- AlSiCN (space group Pca21, no. 29), carriers: holes: HSE06 (remark: or more) maximum effective mass of holes over all directions with the HSE06 hybrid functional 50 m0
- Ag2SnBr4 (space group I4/mmm, no. 139): HSE06 (remark: or more) maximum effective mass of holes over all directions with the HSE06 hybrid functional 50 m0